Relaxed structures from a DFT study of interstitial O near the interface of orthorhombic Hf0.5Zr0.5O2(100) on amorphous SiO2

They can include metastable forms and reference structures, such as a clean host or a free molecule. Learned potentials proposed many of the starting structures, and made any amorphous part.

A periodic cell (Hf25O175Si37Zr25, net moment 2 μB), relaxed in r2SCAN:
262
Lattice="11.3069 0 0 0.0483 11.343 0 0 0 25.8547" pbc="T T T"
O 2.927 5.924 0.104
O 4.962 7.56 0.117
O 6.735 1.104 0.203
O 9.344 1.922 0.228
O 0.392 6.825 0.302
O 7.266 8.846 0.261
O 4.96 4.173 0.365
Zr 9.132 4.145 0.93
Hf 3.419 9.238 0.899
Zr 2.475 1.8 1.04
Hf 1.121 4.989 0.993
Zr 11.3 8.763 1.004
O 2.979 11.115 1.215
Zr 4.692 5.829 1.337
Zr 6.819 10.707 1.298
Hf 10.455 0.678 1.441
Hf 5.959 2.843 1.379
Hf 8.291 7.425 1.394
O 10.928 3.675 1.807
O 6.628 6.27 1.841
O 8.745 10.842 1.846
O 1.83 8.376 1.863
O 4.29 1.845 1.956
O 7.714 3.404 2.427
O 0.914 1.165 2.521
O 2.029 3.461 2.485
O 9.971 7.991 2.509
O 5.379 10.222 2.524
O 3.182 5.653 2.637
O 8.924 5.668 2.572
O 4.172 8.026 2.574
O 11.074 10.287 2.59
O 6.531 1.128 2.758
O 5.3 4.19 2.98
O 0.7 6.075 2.95
O 7.504 8.699 2.959
O 9.781 1.677 3.136
O 3.038 10.833 3.303
Zr 0.261 2.933 3.642
Zr 2.434 7.404 3.599
Zr 4.713 0.65 3.705
Zr 7.085 5.2 3.658
Zr 9.267 9.75 3.684
Hf 7.978 1.873 4.039
Hf 3.424 4.145 4.023
Hf 10.322 6.373 3.994
Hf 5.639 8.68 3.961
Hf 1.167 10.975 4.028
O 5.813 6.609 4.446
O 3.524 2.078 4.54
O 10.3 4.296 4.518
O 1.211 8.845 4.477
O 8.085 11.144 4.553
O 9.569 8.157 5.045
O 0.481 1.371 5.077
O 7.291 3.621 5.058
O 2.759 5.875 5.115
O 5.053 10.416 5.098
O 8.469 5.901 5.216
O 3.929 8.157 5.225
O 10.702 10.458 5.248
O 6.167 1.355 5.34
O 1.677 3.624 5.25
O 4.696 4.326 5.72
O 0.179 6.575 5.722
O 6.949 8.868 5.678
O 9.15 2.072 5.796
O 2.409 11.13 5.77
Zr 2.309 1.869 6.318
Zr 9.106 4.152 6.307
Zr 4.575 6.418 6.271
Zr 0.075 8.684 6.262
Zr 6.857 10.939 6.314
Hf 10.36 0.697 6.64
Hf 8.123 7.487 6.587
Hf 3.644 9.744 6.624
Hf 5.85 2.948 6.678
Hf 1.365 5.198 6.663
O 6.43 6.283 7.101
O 1.928 8.588 7.118
O 4.14 1.793 7.219
O 10.951 4.027 7.172
O 8.686 10.884 7.19
O 0.82 1.189 7.634
O 9.892 8.009 7.642
O 7.618 3.492 7.729
O 3.15 5.715 7.696
O 5.406 10.288 7.696
O 8.78 5.748 7.843
O 11.044 10.268 7.82
O 4.282 8.04 7.854
O 6.533 1.212 7.992
O 1.996 3.449 7.956
O 7.511 8.615 8.332
O 9.763 1.804 8.444
O 5.233 4.007 8.436
O 0.753 6.313 8.355
O 3.064 10.864 8.394
Zr 6.94 5.281 8.919
Zr 2.51 7.484 8.884
Zr 9.22 9.787 8.896
Zr 4.752 0.691 8.99
Zr 0.18 2.942 8.972
Hf 10.21 6.478 9.184
Hf 1.213 10.884 9.153
Hf 5.697 8.763 9.303
Hf 7.929 1.984 9.365
Hf 3.422 4.094 9.369
O 1.205 8.819 9.644
O 5.684 6.664 9.688
O 10.3 4.412 9.826
O 3.527 2.021 10.017
O 8.284 11.329 9.987
O 0.626 1.267 10.134
O 9.607 8.207 10.24
O 2.724 5.878 10.272
O 5.144 10.514 10.291
O 7.293 3.756 10.419
O 8.404 6.035 10.405
O 10.711 10.435 10.366
O 3.889 8.261 10.554
O 6.187 1.505 10.656
O 1.597 3.6 10.653
O 11.311 6.6 11.026
O 7.024 9.002 10.951
O 4.656 4.349 11.073
O 2.242 10.879 11.138
O 9.16 2.261 11.159
Zr 0.147 8.722 11.45
Zr 2.172 1.598 11.541
Zr 9.037 4.333 11.501
Zr 4.45 6.459 11.469
Hf 9.992 0.464 11.676
Zr 6.744 11.008 11.71
Hf 8.241 7.612 11.842
Hf 1.227 5.322 11.874
Hf 5.892 3.086 12.128
O 6.388 6.432 12.165
O 1.84 8.271 12.297
Hf 3.356 9.566 12.321
O 10.863 4.044 12.529
O 0.26 1.527 12.628
O 8.472 11.166 12.619
O 3.005 5.851 12.862
O 9.901 8.229 12.884
O 3.461 0.999 12.991
O 8.78 5.858 13.003
O 10.983 10.378 12.95
O 5.177 10.415 13.118
O 6.07 1.308 13.174
O 7.441 3.854 13.229
O 4.62 7.792 13.206
O 1.885 3.306 13.305
Si 0.266 2.917 13.429
O 7.298 8.346 13.539
O 4.522 3.449 13.602
Si 6.116 7.294 13.583
Si 4.785 0.524 13.815
O 0.795 5.894 13.805
Si 10.342 9.325 14.019
Si 7.812 5.191 14.147
O 2.707 9.899 14.193
Si 3.156 3.535 14.418
Si 2.276 6.158 14.353
O 6.506 6.077 14.632
O 0.307 8.761 14.828
O 11 2.711 14.877
O 9.199 9.624 15.124
O 2.885 4.916 15.207
O 2.534 7.478 15.224
Si 1.877 8.966 15.199
O 4.722 0.649 15.445
O 2.858 2.374 15.512
O 8.706 4.947 15.466
O 0.327 0.284 15.935
Si 11.065 1.771 16.19
Si 4.073 1.806 16.413
O 9.529 7.332 16.391
O 9.529 1.581 16.648
O 5.087 3.074 16.594
Si 9.205 8.915 16.596
Si 9.43 5.747 16.686
O 1.769 9.583 16.719
O 10.833 5.013 17.035
Si 0.496 10.5 17.125
O 0.589 2.634 17.279
O 7.776 9.076 17.392
O 10.426 9.652 17.39
O 7.521 3.001 17.462
Si 6.04 3.48 17.833
O 3.61 1.389 17.922
Si 8.775 2.143 17.956
Si 11.156 3.819 18.1
O 8.627 5.542 18.052
O 6.071 5.069 18.177
O 0.664 0.047 18.462
O 9.828 3.106 18.743
O 8.239 0.887 18.801
Si 7.134 8.843 18.888
Si 7.343 5.731 18.971
O 5.544 2.63 19.122
O 5.548 9.084 19.234
O 0.795 4.359 19.269
O 7.293 7.296 19.282
Si 4.182 1.799 19.408
O 1.381 6.93 19.682
O 7.967 9.811 19.874
Si 0.36 11.003 19.987
O 0.728 9.45 20.082
Si 8.563 11.29 20.08
O 4.499 0.452 20.219
Si 1.247 5.451 20.339
O 7.534 4.927 20.351
O 10.129 11.199 20.361
O 3.296 2.675 20.464
O 3.197 8.698 20.473
Si 1.65 8.254 20.585
Si 4.798 8.782 20.662
O 1.129 0.614 20.988
O 2.68 5.11 20.986
O 7.82 0.636 21.339
O 5.128 4.359 21.277
O 5.319 7.412 21.358
Si 3.61 3.908 21.504
O 0.204 5.54 21.585
Si 6.679 4.524 21.655
Si 4.581 0.101 21.808
O 5.142 9.92 21.772
O 1.13 7.94 22.097
O 7.27 3.133 22.19
O 3.151 0.187 22.534
Si 1.607 0.665 22.522
Si 7.155 1.554 22.451
O 5.606 1.094 22.58
O 6.753 5.718 22.754
Si 0.509 6.596 22.78
Si 5.65 6.899 22.857
O 3.414 3.623 23.095
O 1.435 2.116 23.203
O 0.744 11 23.423
O 4.311 6.316 23.565
O 1.716 6.103 23.739
O 10.493 6.753 23.672
O 6.235 8.133 23.745
O 8.015 1.321 23.805
Si 2.553 2.788 24.207
Si 3.028 6.617 24.503
O 3.157 8.261 24.816
O 3.368 1.68 25.044
Si 0.631 10.909 25.021
Si 5.915 8.653 25.226
Si 7.929 1.908 25.283
Si 10.257 6.447 25.267
O 1.874 3.529 25.533
O 10.742 4.814 25.532
O 7.475 3.428 25.609
O 1.527 9.665 25.577
O 5.194 10.047 25.619
O 10.531 10.48 25.746
O 0.761 0.959 25.839
O 8.692 5.916 25.804
O 9.71 7.998 25.793

A periodic cell (Hf25O175Si37Zr25, charge -2), relaxed in r2SCAN:
262
Lattice="11.3069 0 0 0.0483 11.343 0 0 0 25.8547" pbc="T T T"
O 6.671 1.181 0.216
O 4.952 7.685 0.185
O 9.297 1.952 0.258
O 0.405 6.797 0.34
O 7.303 8.881 0.328
Hf 3.249 9.257 0.292
O 4.958 4.257 0.383
O 3.052 11.114 0.722
Zr 2.506 1.624 0.926
Zr 9.159 4.161 0.943
Hf 1.236 5 1.034
Zr 11.316 8.755 1.006
Zr 4.654 5.964 1.304
Zr 6.757 10.762 1.286
Hf 10.408 0.67 1.448
Hf 5.908 2.915 1.394
Hf 8.3 7.423 1.41
O 1.979 8.451 1.719
O 10.95 3.749 1.839
O 6.646 6.252 1.848
O 8.677 10.851 1.899
O 4.261 1.873 1.954
O 7.682 3.42 2.438
O 3.014 5.576 2.438
O 0.873 1.136 2.465
O 9.971 7.997 2.512
O 1.996 3.4 2.564
O 8.941 5.667 2.598
O 5.411 10.181 2.559
O 11.059 10.272 2.576
O 6.498 1.136 2.767
O 4.305 7.745 2.754
O 5.262 4.253 3.016
O 0.703 6.189 2.971
O 7.537 8.612 3.048
O 9.754 1.707 3.13
O 3.023 10.948 3.329
Zr 2.455 7.417 3.515
Zr 0.256 2.907 3.631
Zr 4.635 0.617 3.689
Zr 7.087 5.217 3.654
Zr 9.249 9.745 3.683
Hf 7.938 1.874 4.031
Hf 3.395 4.132 3.967
Hf 10.327 6.387 4.002
Hf 5.65 8.662 3.985
Hf 1.224 10.961 3.992
O 10.34 4.317 4.545
O 1.241 8.846 4.45
O 3.554 2.107 4.596
O 5.903 6.602 4.567
O 8.092 11.153 4.583
O 2.798 5.88 5.028
O 0.504 1.353 5.065
O 7.294 3.628 5.067
O 9.586 8.149 5.061
O 5.059 10.427 5.137
O 8.488 5.895 5.249
O 1.673 3.627 5.282
O 3.95 8.168 5.291
O 10.697 10.448 5.251
O 6.186 1.369 5.378
O 4.684 4.33 5.748
O 0.202 6.591 5.743
O 6.971 8.889 5.732
O 9.17 2.082 5.793
O 2.377 11.127 5.863
Zr 0.091 8.694 6.239
Zr 2.317 1.863 6.318
Zr 9.117 4.147 6.298
Zr 4.588 6.409 6.258
Zr 6.855 10.953 6.319
Hf 10.371 0.69 6.611
Hf 1.369 5.199 6.639
Hf 8.127 7.484 6.589
Hf 3.652 9.751 6.635
Hf 5.84 2.959 6.67
O 1.926 8.587 7.139
O 10.959 4.044 7.196
O 6.431 6.305 7.159
O 8.691 10.905 7.22
O 4.142 1.798 7.26
O 0.798 1.211 7.642
O 7.61 3.5 7.74
O 3.133 5.725 7.679
O 9.899 8.02 7.652
O 5.412 10.293 7.73
O 11.054 10.27 7.82
O 8.789 5.747 7.867
O 4.278 8.046 7.905
O 6.536 1.212 8.025
O 2.002 3.448 7.983
O 0.753 6.307 8.375
O 7.523 8.618 8.378
O 3.074 10.872 8.448
O 9.759 1.821 8.46
O 5.231 4.024 8.462
Zr 6.941 5.29 8.923
Zr 2.502 7.481 8.879
Zr 9.231 9.792 8.887
Zr 4.753 0.693 9.002
Zr 0.179 2.946 8.967
Hf 1.211 10.89 9.145
Hf 10.214 6.487 9.184
Hf 5.698 8.768 9.314
Hf 7.931 1.991 9.361
Hf 3.422 4.097 9.371
O 5.686 6.671 9.727
O 1.209 8.823 9.665
O 10.304 4.421 9.85
O 8.301 11.335 10.028
O 0.647 1.27 10.133
O 3.541 2.031 10.057
O 2.732 5.878 10.282
O 9.61 8.213 10.262
O 5.149 10.515 10.32
O 7.292 3.756 10.435
O 8.403 6.042 10.422
O 10.717 10.442 10.369
O 3.887 8.267 10.602
O 6.192 1.506 10.68
O 1.593 3.603 10.68
O 11.316 6.608 11.042
O 7.019 9.005 10.996
O 4.655 4.353 11.099
O 9.16 2.267 11.177
O 2.235 10.875 11.165
Zr 2.169 1.597 11.545
Zr 9.038 4.335 11.501
Zr 4.455 6.462 11.483
Zr 0.147 8.731 11.452
Hf 9.964 0.462 11.672
Zr 6.743 11.01 11.724
Hf 1.222 5.322 11.877
Hf 8.241 7.613 11.853
Hf 5.887 3.081 12.122
O 6.394 6.426 12.191
O 1.827 8.281 12.335
Hf 3.349 9.565 12.325
O 10.857 4.049 12.547
O 0.247 1.524 12.621
O 8.466 11.173 12.655
O 2.994 5.852 12.875
O 9.901 8.226 12.903
O 3.446 0.992 13.017
O 8.78 5.853 13.018
O 10.975 10.383 12.958
O 5.171 10.406 13.134
O 6.057 1.306 13.194
O 7.431 3.844 13.238
O 4.621 7.773 13.246
O 1.87 3.294 13.336
Si 0.249 2.907 13.429
O 4.515 3.445 13.616
Si 6.119 7.284 13.607
O 7.306 8.329 13.578
Si 4.774 0.515 13.824
O 0.784 5.891 13.822
Si 10.339 9.33 14.025
Si 7.804 5.178 14.146
O 2.714 9.895 14.225
Si 3.151 3.533 14.428
Si 2.265 6.157 14.363
O 6.506 6.061 14.655
O 10.95 2.675 14.866
O 0.298 8.776 14.854
O 9.194 9.63 15.134
O 2.88 4.915 15.219
Si 1.871 8.968 15.219
O 2.513 7.472 15.252
O 4.713 0.626 15.459
O 2.865 2.377 15.534
O 8.701 4.919 15.464
O 0.317 0.26 15.928
Si 11.054 1.746 16.181
Si 4.074 1.787 16.421
O 9.502 7.321 16.385
O 5.116 3.031 16.612
Si 9.188 8.907 16.595
O 9.536 1.536 16.689
Si 9.428 5.732 16.667
O 1.754 9.582 16.749
O 10.842 5.011 17.002
Si 0.47 10.492 17.138
O 0.597 2.629 17.239
O 7.758 9.078 17.392
O 10.411 9.626 17.404
O 7.546 2.945 17.51
O 3.6 1.372 17.928
Si 6.06 3.421 17.859
Si 8.815 2.114 18.008
O 8.641 5.506 18.038
Si 11.183 3.821 18.064
O 6.084 5.013 18.185
O 0.579 0.082 18.457
O 9.873 3.107 18.744
O 8.318 0.877 18.901
Si 7.132 8.82 18.895
Si 7.359 5.694 18.958
O 5.562 2.554 19.135
O 0.842 4.373 19.205
O 7.288 7.263 19.232
O 5.562 9.075 19.285
Si 4.163 1.779 19.42
O 1.337 6.962 19.637
O 7.996 9.761 19.877
Si 0.387 11.037 20.008
O 0.93 9.539 20.069
O 4.411 0.43 20.249
Si 8.596 11.227 20.152
O 7.579 4.901 20.335
Si 1.252 5.474 20.288
O 3.298 2.719 20.426
O 10.156 11.078 20.445
O 3.258 8.526 20.539
Si 1.674 8.237 20.595
Si 4.841 8.736 20.731
O 2.714 5.169 20.889
O 1.099 0.733 20.969
O 5.155 4.387 21.215
O 7.817 0.522 21.416
Si 3.625 3.967 21.45
O 5.483 7.419 21.408
O 0.202 5.511 21.525
Si 6.705 4.486 21.628
Si 4.506 0.085 21.844
O 5.098 9.914 21.817
O 1.033 7.929 22.049
O 7.256 3.056 22.094
O 3.062 0.175 22.545
Si 1.54 0.743 22.527
Si 7.122 1.502 22.468
O 5.562 1.076 22.574
O 6.835 5.639 22.753
Si 0.515 6.547 22.753
Si 5.752 6.841 22.906
O 3.412 3.686 23.023
O 1.427 2.201 23.193
O 0.581 11.114 23.362
O 4.407 6.233 23.543
O 1.78 6.019 23.592
O 10.524 6.704 23.676
O 7.967 1.345 23.836
O 6.374 8.026 23.826
Si 2.565 2.89 24.178
Si 3.055 6.7 24.342
O 3.071 8.301 24.357
O 3.427 1.783 24.939
Si 0.426 10.949 24.962
Si 7.883 1.963 25.31
Si 10.288 6.42 25.283
Si 5.982 8.646 25.258
O 1.291 9.661 25.434
O 1.904 3.582 25.53
O 10.745 4.794 25.526
O 5.28 10.083 25.472
O 7.463 3.489 25.607
O 10.359 10.53 25.741
O 0.655 0.983 25.778
O 8.706 5.925 25.824
O 2.943 6.068 25.84
O 9.748 7.986 25.784

A periodic cell (Hf25O175Si37Zr25, charge +1, net moment 1 μB), relaxed in r2SCAN:
262
Lattice="11.3069 0 0 0.0483 11.343 0 0 0 25.8547" pbc="T T T"
O 9.706 7.954 0.006
O 11.193 10.245 0.037
O 2.916 6.012 0.139
O 6.793 0.988 0.217
O 4.926 7.738 0.209
O 7.278 8.808 0.208
O 9.323 1.9 0.286
O 0.372 6.757 0.319
O 2.446 10.916 0.347
O 4.779 4.038 0.357
Zr 2.411 1.806 0.955
Zr 9.152 4.102 0.955
Hf 1.137 4.967 0.981
Hf 3.549 9.319 1.034
Zr 11.315 8.578 1.193
Zr 4.636 6.026 1.347
Zr 6.863 10.589 1.305
Hf 10.474 0.59 1.438
Hf 8.249 7.367 1.372
Hf 6.025 2.626 1.492
O 8.824 10.723 1.743
O 4.259 1.609 1.784
O 10.937 3.685 1.847
O 6.61 6.146 1.808
O 1.894 8.431 1.88
O 5.3 10.054 2.412
O 0.942 1.059 2.462
O 7.739 3.264 2.49
O 2.035 3.366 2.451
O 3.156 5.542 2.616
O 8.895 5.587 2.577
O 4.2 7.821 2.616
O 9.91 7.905 2.553
O 11.054 10.206 2.685
O 6.478 1.014 2.768
O 5.295 4.007 2.931
O 0.702 6.13 2.937
O 7.474 8.692 2.9
O 3.006 10.704 3.005
O 9.808 1.584 3.12
Zr 4.565 0.47 3.644
Zr 0.27 2.83 3.638
Zr 2.418 7.307 3.632
Zr 7.079 5.086 3.663
Zr 9.294 9.675 3.725
Hf 3.436 4.056 4.008
Hf 10.309 6.284 4.025
Hf 5.668 8.575 3.972
Hf 1.254 10.866 3.995
Hf 7.992 1.781 4.078
O 5.835 6.506 4.427
O 3.512 1.977 4.454
O 10.339 4.223 4.516
O 1.252 8.774 4.491
O 8.097 11.069 4.518
O 0.521 1.263 5.046
O 5.08 10.319 5.037
O 7.304 3.541 5.073
O 2.771 5.791 5.106
O 9.579 8.073 5.053
O 1.696 3.539 5.23
O 8.477 5.812 5.214
O 3.953 8.066 5.234
O 10.731 10.365 5.274
O 6.212 1.272 5.357
O 6.974 8.78 5.643
O 4.708 4.232 5.687
O 0.201 6.505 5.71
O 2.51 11.072 5.694
O 9.191 1.998 5.773
Zr 2.323 1.79 6.307
Zr 9.12 4.076 6.323
Zr 4.585 6.326 6.285
Zr 0.086 8.611 6.289
Zr 6.867 10.87 6.312
Hf 10.389 0.613 6.64
Hf 8.134 7.41 6.602
Hf 3.664 9.662 6.624
Hf 5.871 2.863 6.678
Hf 1.377 5.117 6.667
O 6.443 6.206 7.09
O 1.944 8.54 7.117
O 4.153 1.72 7.186
O 10.966 3.959 7.165
O 8.7 10.814 7.167
O 0.853 1.107 7.615
O 9.906 7.937 7.643
O 7.642 3.415 7.73
O 3.162 5.642 7.686
O 5.418 10.216 7.667
O 8.793 5.677 7.843
O 4.297 7.962 7.85
O 11.052 10.203 7.837
O 2.006 3.38 7.942
O 6.542 1.142 7.993
O 0.767 6.253 8.34
O 7.521 8.552 8.308
O 9.784 1.734 8.428
O 5.247 3.94 8.419
O 3.077 10.795 8.371
Zr 6.954 5.208 8.929
Zr 2.523 7.422 8.891
Zr 9.227 9.728 8.906
Zr 4.762 0.629 8.988
Zr 0.192 2.876 8.976
Hf 10.227 6.413 9.193
Hf 1.236 10.816 9.166
Hf 5.713 8.695 9.301
Hf 7.947 1.918 9.372
Hf 3.436 4.026 9.368
O 1.22 8.756 9.645
O 5.707 6.599 9.675
O 10.317 4.349 9.821
O 3.535 1.958 9.991
O 8.292 11.267 9.965
O 0.633 1.204 10.131
O 9.621 8.148 10.235
O 2.737 5.816 10.261
O 5.16 10.451 10.274
O 7.31 3.698 10.423
O 8.423 5.974 10.405
O 10.725 10.374 10.374
O 3.905 8.195 10.534
O 6.199 1.447 10.648
O 1.613 3.538 10.639
O 7.046 8.947 10.927
O 11.324 6.541 11.023
O 4.674 4.291 11.056
O 2.272 10.831 11.128
O 9.179 2.202 11.153
Zr 2.191 1.548 11.541
Zr 9.051 4.28 11.514
Zr 4.464 6.4 11.461
Zr 0.159 8.663 11.463
Hf 10.028 0.412 11.685
Zr 6.761 10.955 11.706
Hf 8.258 7.562 11.845
Hf 1.245 5.264 11.874
Hf 5.917 3.043 12.139
O 6.399 6.393 12.155
O 1.861 8.22 12.285
Hf 3.381 9.51 12.325
O 10.878 3.992 12.525
O 0.288 1.483 12.635
O 8.493 11.108 12.598
O 3.023 5.807 12.851
O 9.907 8.196 12.891
O 3.498 0.981 12.973
O 8.793 5.819 13.004
O 11.008 10.334 12.956
O 5.194 10.386 13.115
O 6.109 1.268 13.164
O 7.463 3.822 13.243
O 4.629 7.762 13.181
O 1.903 3.281 13.285
Si 0.288 2.876 13.436
O 7.304 8.315 13.522
O 4.541 3.421 13.589
Si 6.122 7.262 13.572
Si 4.815 0.501 13.809
O 0.81 5.86 13.789
Si 10.356 9.29 14.032
Si 7.825 5.169 14.163
O 2.715 9.869 14.172
Si 2.289 6.126 14.343
Si 3.171 3.509 14.405
O 6.501 6.048 14.62
O 0.325 8.713 14.823
O 11.029 2.688 14.886
O 9.224 9.622 15.135
O 2.898 4.886 15.195
O 2.561 7.449 15.201
Si 1.893 8.932 15.188
O 4.767 0.665 15.432
O 2.861 2.339 15.483
O 8.704 4.988 15.497
O 0.364 0.289 15.98
Si 11.059 1.76 16.212
Si 4.101 1.828 16.384
O 9.524 7.365 16.438
O 5.053 3.154 16.535
O 9.508 1.566 16.622
Si 9.228 8.955 16.631
Si 9.419 5.78 16.732
O 1.809 9.554 16.699
O 10.814 5.019 17.055
Si 0.568 10.492 17.15
O 0.547 2.627 17.321
O 7.495 3.093 17.319
O 7.804 9.166 17.427
O 10.473 9.679 17.399
Si 6.033 3.599 17.747
O 3.669 1.405 17.892
Si 8.69 2.183 17.869
Si 11.09 3.813 18.12
O 6.09 5.179 18.131
O 8.636 5.593 18.117
O 0.89 11.317 18.508
O 8.045 0.97 18.706
O 9.735 3.109 18.707
Si 7.081 8.936 18.891
Si 7.328 5.828 18.996
O 5.549 2.779 19.054
O 5.465 9.1 19.164
O 0.686 4.33 19.328
O 7.297 7.399 19.297
Si 4.25 1.868 19.354
O 1.283 6.914 19.684
O 7.797 9.969 19.912
Si 8.44 0.08 19.989
Si 0.31 10.956 19.973
O 4.722 0.558 20.149
O 0.523 9.377 20.109
O 10.068 11.284 20.069
O 3.285 2.669 20.404
O 7.459 5.064 20.409
Si 1.168 5.444 20.359
O 3.074 8.768 20.392
Si 1.548 8.248 20.572
Si 4.683 8.826 20.581
O 2.63 5.114 20.936
O 0.989 0.453 21.13
O 5.072 4.372 21.227
O 7.986 0.882 21.296
O 5.183 7.463 21.309
Si 3.561 3.916 21.437
O 0.179 5.523 21.647
Si 4.689 0.178 21.725
Si 6.582 4.632 21.689
O 5.062 9.949 21.695
O 1.104 7.929 22.106
O 7.218 3.276 22.277
O 3.26 0.43 22.381
Si 7.23 1.679 22.44
Si 1.686 0.652 22.553
O 5.74 1.071 22.571
O 6.506 5.806 22.81
Si 0.467 6.609 22.818
Si 5.462 7.048 22.848
O 3.363 3.675 23.042
O 1.382 2.123 23.169
O 4.082 6.722 23.617
O 10.418 6.751 23.684
O 6.164 8.25 23.708
O 1.215 10.911 23.657
O 8.076 1.427 23.807
O 1.619 6.181 23.859
Si 2.501 2.838 24.133
Si 2.823 6.951 24.637
O 3.319 1.732 24.97
O 2.635 8.476 25.153
Si 5.889 8.72 25.204
Si 1.126 11.084 25.241
Si 7.927 1.878 25.316
O 5.296 4.893 25.331
Si 10.222 6.412 25.267
O 1.896 3.575 25.513
O 10.716 4.771 25.541
O 5.245 10.146 25.626
O 0.586 1.209 25.78
O 7.366 3.35 25.751
O 8.663 5.86 25.802
